DFT results

At the PBE level, Cr3B4 (Immm, No. 71) shows an E_f of -0.46 eV per atom. Measurements on it find a formation enthalpy of -281.2 kJ/mol (orthorhombic, 298 K).

At the PBE level, K2PtCl6-type Rb2MoCl6 shows an E_f of -1.47 eV per atom. Experiment gives it a formation enthalpy of -1.703 eV/atom (single crystal, 298 K).

At the r2SCAN+rVV10 level, Pb2CuO3 (Ibam, No. 72) shows an E_f of -1.03 eV per atom.

According to r2SCAN+U+rVV10, CsW2Cl7 (P42/mmc, No. 131) has an E_f of -1.29 eV per atom.

At the r2SCAN+rVV10 level, RbAu3Br4 (C2/m, No. 12) shows an E_f of -0.51 eV per atom.

At the r2SCAN+rVV10 level, Gd3Mg8Bi8 (R-3m, No. 166) shows an E_f of -0.54 eV per atom.

At the PBE level, BaZnSbH (P4/nmm, No. 129) (non-spin-polarized) shows an E_f of -0.56 eV per atom.

According to r2SCAN, Y2In3N5 (Cmc21, No. 36) has an E_f of -0.74 eV per atom.

According to PBE, AlSiN2H (Pca21, No. 29) has an E_f of -0.88 eV per atom.

At the r2SCAN+rVV10 level, YZrI6 (P-62m, No. 189) shows an E_f of -1.35 eV per atom.

At the r2SCAN level, VCrH4 (P4/mmm, No. 123) shows an E_f of -0.16 eV per atom.

At the HSE06 level, Mg2ScTaO6 (R3) shows an E_f of -3.12 eV per atom.

At the r2SCAN level, Li4SnS4 (P2221) shows an E_f of -1.12 eV per atom.

According to r2SCAN, black dioptase (CuSiO3) (R-3, No. 148) has an E_f of -2.07 eV per atom.

At the r2SCAN+rVV10 level, HgBrCl (P21/c) shows an E_f of -0.69 eV per atom.

According to r2SCAN, WCr2RuRh6 (Amm2, No. 38) has an E_f of -0.11 eV per atom.

At the r2SCAN level, ScNb3O6 (P63/mcm) shows an E_f of -2.95 eV per atom.

According to r2SCAN, LiYTe2 (P-3m1, No. 164) has an E_f of -1.54 eV per atom.

At the r2SCAN level, Al2VO4(PO4) (P21212, No. 18) shows an E_f of -2.83 eV per atom.

At the r2SCAN level, Ca2Sn (Pnma) shows an E_f of -0.77 eV per atom.

According to r2SCAN+U, MnSiF6 (P21/c, No. 14) has an E_f of -3.28 eV per atom.

At the r2SCAN+rVV10 level, PbSO4 (Pmn21, No. 31) shows an E_f of -1.59 eV per atom. As measured, PbSO4 (Pnma) has a formation enthalpy of -921.1 kJ/mol.

According to r2SCAN+D4, half-Heusler ScPtBi has an E_f of -1.06 eV per atom.

According to r2SCANh, Ca3AsN (Pm-3m, No. 221) has an E_f of -1.29 eV per atom.